When CuGaSSe (space group Pmm2) is calculated with PET-OMAD-S+D3(BJ) (machine-learned potential), the volume is 19.2 Å3/atom.